According to r2SCAN, Al on Hf's site next to F on O's site in HfZrO4 (Pc) (an ordered alloy, in its lowest form at each charge) (remark: the supercell may bias an open shell's anisotropy; not checked against measurements) has a formation energy shift per percent of tensile biaxial (001) strain, q = -1, at EF = EV of -2 meV/% and a dE_f/dε (uniaxial stress ∥ [100], tensile ε > 0, q = -1, EF = E_VBM) of -1 meV/%.

At the RPBE//r²SCAN+rVV10 level, the etch step (*Si)2(*SiH)Si(OH) + HF(g) → (*Si)2(*SiH)SiF + H2O(g) (HF replacing OH) on Si(100)-(2×1) bearing one H and one OH per dimer, with the OH groups lined up along one side of the row (1.18 nm² cell) (remark: not checked against measurements) shows an energy of adsorption before the reaction step (negative if bound) of -0.44 eV, an energy of the separated products relative to the separated reactants of -0.39 eV, a reaction energy to the adsorbed products, referenced to the separated reactants, excluding desorption of -0.41 eV and an energy of the desorbed gaseous product relative to its adsorbed state of 0.02 eV.

At the PBE0-D3(BJ) level, the gas-phase reaction Ta(NEt)Et3 → Ta(NEt)Et2 + Et shows a d(Ta-C) to the leaving ligand in the reactant of 2.158 angstrom, a total Wiberg-Mayer bond index to the leaving ligand of 0.85, an inverse compliance constant of the breaking bond of 208 N/m, a q_Bader(leaving ligand) in the reactant of -0.50 e and an electronic bond dissociation energy without fragment relaxation of 364 kJ mol⁻¹.

According to HSE06, Mn migration by the interstitial mechanism in beta-Ga2O3 (C2/m) (path: the lowest for long-range travel along one line, charge +2) (remark: a rival form or path lies close; the supercell may bias an open shell's anisotropy; not checked against measurements) has a minimum eigenvalue of ΔPij = Pij(saddle) − ⟨Pij(ground state)⟩, averaged over orientations, P being the elastic dipole tensor (positive for expansion) of -18.3 eV, a second-largest eigenvalue of the migration dipole tensor P_sad − ⟨Pgs⟩, ground state averaged over its orientations, positive sign for dilation of -3.7 eV and a maximum eigenvalue of the elastic dipole difference P_saddle − ⟨Pgs⟩, with ⟨ ⟩ the average over orientations (positive = expansive) of 6.0 eV.

According to DD-PBE0 on HSE06 geometries, Fe at an interstitial site in zinc-blende SiGe (an ordered alloy, charge +1, spin 3/2, about C3v symmetry, nucleus: Ge with 4 Si at 2.40 to 2.47 Å and 1 Fe at 2.78 Å, 2.78 Å from the atom with the most spin, mean of 3 alike) (remark: the isotropic part lacks core polarization) has an a_iso(⁷³Ge) of -3.28 MHz and a ⁷³Ge dipolar hyperfine constant T (A∥ = a_iso + 2T) of -0.61 MHz.

At the PBE0-D3(BJ) level, the gas-phase reaction Hf(NMe2)3(StBu) → Hf(NMe2)3(SH) + Me2C=CH2 (remark: not checked against measurements) shows a Δ‡H at 298 K (one step) of 206.5 kJ mol⁻¹ and a ΔS^‡ for one step at 298 K, 1 bar of 23 J/(mol K).

At the PBEsol on r²SCAN+rVV10 geometries level, Be-substituted rocksalt MgO (4 Be_Mg per 16-f.u. cell) (one quasi-random cell, (111) film at -1% biaxial strain, space group P1, pseudocubic axes a ≤ b ≤ c) (remark: not checked against measurements; for one orientation of the dopants) shows an average Born effective charge of O along the a axis of -1.94 e, an average Born effective charge of O along the b axis of -1.95 e and a mean cc component of the Born effective charge tensor of O of -1.94 e.

At the r²SCAN on r²SCAN+rVV10 geometries level, reacted SiH2I2 (split into SiH2 (on Si and Ti) and 2 × I (on Ti)) on bare C54-TiSi2(001) (coverage 0.64 per nm²) (remark: the thin slab distorts; the surface is metastable, as it has a lower form; other products may be lower) shows a Φ_(surface+adsorbate) of 4.49 eV.

According to LDA, wz-AlN:Ca,Si with 8.33% Ca and 8.33% Si as percentages of all cation sites ((0001) film at -2% biaxial strain, one quasi-random Al40Ca4Si4N48 cell, uniform polarization reversal through the layered hexagonal structure) (remark: the same calculation in r2SCAN+rVV10 missed its lab check; real films switch at far lower fields) has an intrinsic coercive field from max. dE/dP along the path, forward switching of 47.7 MV/cm and an Ec,int from the path's maximum slope, backward direction of 49.2 MV/cm.

According to LDA, Al/V co-doped tetragonal ZrO₂ (P42/nmc) with 9.38% Al and 9.38% V on the cation sites (stress-free, one quasi-random Zr26Al3V3O64 cell) (remark: the same calculation in r2SCAN+rVV10 missed its lab check; the tetragonal cell is distorted, and is tetragonal only on average; the cell is held, and may deform if free; linear only in small fields) has a ⟨ε^S⟩, static relative permittivity of 37.7, a smallest principal component of the clamped static dielectric tensor of 20.8, an intermediate principal static dielectric constant at constant strain of 40.2 and a largest principal static dielectric constant at fixed strain of 52.3.

At the LAK ΔSCF on r²SCAN geometries level, an O atom (neighbours Ga at 1.88 Å (which has 4 O), Ga at 1.90 Å (4 O), Ga at 1.99 Å (5 O); 3.3 Å from the defect) at an O vacancy (charge +2; the missing O was bonded to 1 In, 1 Ga and 1 Zn; nearest metals Zn at 2.4 Å, In at 2.5 Å, Ga at 2.8 Å, Zn at 3.1 Å and Zn at 3.3 Å) in amorphous In-Ga-Zn oxide (In:Ga:Zn = 1:3:2) (remark: not checked against measurements; a learned potential made the glass; without the cell's charged background, about 0.2 eV higher per unit of positive charge) shows an oxygen 1s core-level binding energy minus its mean value in the film without defects of 0.42 eV.

According to r²SCAN+rVV10, a free-standing (111) film of 5 cation layers cut from polar orthorhombic (Pca21) HfO2 (polar axis c, 1×2 cell, with 1 × (F⁻ added on the positive face and O replaced by F on the negative face) per 90 Å² cell) (remark: not checked against measurements) has a layer-averaged bond length for cation layer 1 (layer 1 at the positive polar face) of 2.106 angstrom, a layer-averaged bond length for cation layer 2 (layer 1 at the positive polar face) of 2.127 angstrom, a layer-averaged bond length for cation layer 3 (layer 1 at the positive polar face) of 2.129 angstrom, a layer-averaged bond length for cation layer 4 (layer 1 at the positive polar face) of 2.128 angstrom and a layer-averaged bond length for cation layer 5 (layer 1 at the positive polar face) of 2.107 angstrom.

According to r²SCAN+rVV10, the removal of one surface atom as Ru(g) on Cl-covered RuAl(110) at a coverage of 1.0 Cl atoms/nm², starting from the clean surface (1.00 nm² cell) (remark: not checked against measurements; an upper bound; r2SCAN+rVV10's magnetism here may be an artefact) has a removal energy at the easiest site found, with any ligands taken from the surface of 7.10 eV.

At the r²SCAN on r²SCAN+rVV10 geometries level, Hf dopant on the Zr site at the 180° (110) domain wall in orthorhombic Pca2_1 Hf₀.₅Zr₀.₅O₂ (with the tetragonal pattern reversed and the polar layers in register, cations ordered in planes that alternate along c, charge 0, defect at (0.5, 0, 0.5) of the non-polar parent's cell, one defect per 74 Å² of wall, wall moving with oxygen crossing the cation plane) (remark: not checked against measurements; depends on the cell's width) shows a barrier to the wall stepping through the defect in the more favorable direction of 0.230 eV, a barrier to the wall stepping through the defect in the less favourable direction of 0.263 eV, an overall barrier to wall passage through the defect, lower-barrier direction of 0.281 eV, a highest overall energy barrier for domain-wall motion past the defect in the harder direction of 0.288 eV and an activation energy for motion of an equal area of pristine domain wall of 0.262 eV.

According to r²SCAN+rVV10, ZrO₂ in the tetragonal P42/nmc structure with Be replacing 3.12% of the cations, charge-balanced by vacancies on 1.56% of the O sites (clamped to the polar phase's (001) plane at -2% biaxial strain, in its own lowest orientation, one quasi-random Zr31BeO63 cell) has a mean atomic charge of Be from Bader analysis of 1.76 e, a mean atomic charge of Zr from Bader analysis of 2.69 e and a mean atomic charge of O from Bader analysis of -1.35 e.

At the binary-encounter-Bethe (BEB) theory on Hartree-Fock orbitals with an ωB97M-V threshold level, gaseous AlCl3 (name: aluminium trichloride) (remark: not checked against measurements) shows a total ionisation cross section σ_ion for 12 eV electrons of 0.0108 Å², a total ionisation cross section σ_ion for 15 eV electrons of 0.960 Å², a total ionisation cross section σ_ion for 20 eV electrons of 3.94 Å², a total ionisation cross section σ_ion for 30 eV electrons of 7.78 Å², a total ionisation cross section σ_ion for 50 eV electrons of 10.8 Å² and a total ionisation cross section σ_ion for 70 eV electrons of 11.3 Å².

At the PBEsol level, m-Hf₀.₅Zr₀.₅O₂ (space group P21/c) with substitutional Y at 3.12% and Ga at 3.12% of cation sites plus charge-compensating vacancies at 1.56% of O sites (stress-free, one quasi-random Hf15Zr15YGaO63 cell) (remark: not checked against measurements) shows a mean electronic dielectric constant of 5.05.

According to r²SCAN+rVV10, a free-standing (001) film of 4 cation layers cut from polar orthorhombic (Pca21) ZrO2 (polar axis c, with 1 × (F⁻ added on the positive face and O replaced by F on the negative face) per 27 Å² cell) (remark: not checked against measurements; the k-mesh can miss a band edge) has an IP of the P+ surface of 6.23 eV, an IE of the P⁻ face of 7.35 eV, an electron affinity E_vac − EC on the side with positive bound polarization charge of 2.70 eV, a depth of the conduction band minimum below the vacuum level of the negative polar face of 3.83 eV and a computed band-gap energy (counting any surface states) of 3.53 eV.

According to DD-PBE0 on r²SCAN geometries, amorphous Y₂Si₂O₇ with one added Al atom (charge +3, Fermi level at mid-gap, mean over cells' lowest sites) (remark: not checked against measurements; a learned potential made the glass) has a solution energy relative to a free Al atom of -7.77 eV.

According to r²SCAN-D4//ωB97X-D3(BJ), gaseous HfCp(OH) (name: (cyclopentadienyl)(hydroxo)hafnium) has an Eel(S = 1) − Eel(S = 0) of 0.02 eV.

At the HSE06 level, an O vacancy with added N near the interface of amorphous Al2O3 on amorphous InGaZn4O7 (0.1 Å into the amorphous Al2O3 from interface 1) (remark: one site in one model) shows a net spin polarization N↑ − N↓ in charge state -1 of 0.00 μ_B, a d_min of the N atom (bond to Al, q = -1) of 1.865 angstrom and a q_IAO(N), charge state -1 of -1.48 e.

At the optB88-vdW//rev-vdW-DF2 level, AlH(CH₃)F* -> Al(CH₃)F* + H* on γ-TiAl(110) with Al termination (remark: this method puts whole depositions too far uphill) shows a reaction energy relative to isolated adsorbed species, without coadsorbate interactions of -0.46 eV.

At the r²SCAN-D4//ωB97X-D3(BJ) level, the gas-phase oxidative addition of SiH₄ to IrCl₃ to form IrH(SiH₃)Cl₃ (remark: the same calculation in ωB97M-V missed its lab check on activation energies; spin-contaminated; a lower saddle may exist; strong spin-orbit coupling is left out) shows an enthalpy of the singlet transition state for step 1 of 2 relative to the separated reactants at 298 K of 20.0 kJ mol⁻¹.

According to harmonic transition-state theory on optB88-vdW//rev-vdW-DF2, the loss of one H atom from adsorbed N(CH₃)₂ to the Co/Si-terminated CoSi(100) surface, leaving CH₃NCH₂* and H* (remark: the same calculation in rev-vdW-DF2 missed its lab check on barriers) has a log10 k_fwd (s⁻¹) at 200 °C of 4.6, a log10 k_fwd (s⁻¹) at 300 °C of 6.1, a log10 k_fwd (s⁻¹) at 400 °C of 7.1 and a log10 of the reverse rate coefficient in s⁻¹ per surface site at 300 °C, for unit coverages of the reacting species of 8.1.

According to r²SCAN+rVV10//rev-vdW-DF2, Al(N(CH₃)₂)(C₂H₅)(ad) dissociation to Al(C₂H₅)(ad) + N(CH₃)₂(ad) over Al₃Ta(110) (Al termination) (remark: this method puts whole depositions too far uphill) has a reaction energy relative to isolated adsorbed species, without coadsorbate interactions of 0.59 eV.

According to r2SCAN, HfO₂:Ca (6.25 cat%) in the monoclinic P21/c phase with compensating V_O on 3.12% of sites (stress-free, one quasi-random Hf30Ca2O62 cell) (remark: not checked against measurements) has a total energy difference with respect to the polar Pca2_1 polymorph of -43.1 meV per formula unit.

According to ωB97X-D3(BJ), gaseous IrBr4 (name: iridium tetrabromide) (remark: a ground state's spin is unsure) has an Ir(center)–Br(ligand) distance of 2.332 angstrom, a smallest ∠(Br–Ir–Br) of 93 degrees and a widest angle at iridium between two Ir–Br bonds of 119 degrees.

According to r2SCAN, interstitial H near the interface of amorphous HfO2 on amorphous InGaZnO4 (5.8 Å into the amorphous InGaZnO4 from interface 2, bonded to 1 O at charge +1, bonded to 1 O at charge -1) (remark: one site in one model; one charge is only metastable; the H stays a proton, with its electrons on the stack's own atoms; the same calculation in HSE06 missed its lab check) has a thermodynamic charge-state transition energy (+1/-1) measured from the valence band top of amorphous InGaZnO₄ of 2.56 eV.

At the r²SCAN+rVV10 level, NH2 on S's site in free-standing monolayer 2H-WS2 (remark: a lower bound, as the guest's own compounds aren't counted; not checked against measurements) shows a formation energy of the neutral defect under W-rich conditions, with N from N₂ gas and H from H₂ gas of 0.29 eV and a formation energy of the neutral defect under S-rich conditions, with N from N₂ gas and H from H₂ gas of 1.57 eV.

According to LAK on r²SCAN geometries, an In atom (bonded to 5 O; 2.70 Å from the defect) at an O vacancy (charge 0; the missing O was bonded to 3 In and 1 Zn; nearest metals In at 1.7 Å, In at 1.9 Å, Zn at 2.2 Å, In at 2.7 Å and In at 3.5 Å) in amorphous In-Ga-Zn-O (In:Ga:Zn = 5:1:3) (remark: such values missed their lab check, which had only other elements; a learned potential made the glass) has a ¹¹⁵In C_Q of 51 MHz.

At the PBEsol level, perovskite-type SrTiO₃ in which gallium replaces 1 of the titanium atoms and fluorine replaces 1 of the oxygen atoms in 4 formula units (lowest arrangement found, stress-free, space group Pm, pseudocubic axes a ≤ b ≤ c) (remark: the same calculation in r2SCAN+rVV10 missed its lab check; the cell is polar, so this may be a frozen ferroelectric's response; omits the quantum motion that keeps real SrTiO3 non-polar) shows a soft-mode wavenumber along a of 125 cm⁻¹, a frequency of the soft mode polarized along b of 124 cm⁻¹, an ω_soft (E ∥ c) of 119 cm⁻¹, a soft-mode share of the a-axis lattice permittivity of 0.57, a proportion of the ionic dielectric response along b arising from the soft phonon of 0.49 and a relative contribution of the soft mode to the lattice dielectric constant along c of 0.43.

According to r²SCAN + harmonic transition-state theory, near-interfacial V_O in an amorphous HfO₂/SiO₂ bilayer, both layers amorphous (5.5 Å into the amorphous HfO2 from interface 1, total charge 0, reaction: the O vacancy + H2 → 2 H on its cations) (remark: one path at one site in one model; only H's modes are counted; no tunnelling; not checked against measurements) has a kinetic isotope effect on the reverse rate constant, kH/kD, at 125 °C of 1.3 and a kinetic isotope effect on the reverse rate constant, kH/kD, at 400 °C of 1.2.